Compound	Space group	Case	Theory	Density of states within about 0.2 eV of the Fermi level [states/eV per atom]	Spin polarisation near the Fermi level [%]	Largest spin moment on one atom [μB]
titanium(III) oxyfluoride (TiOF)	R-3m	+1% isotropic strain within the (0001) plane	AM05	0.747	89.55	0.911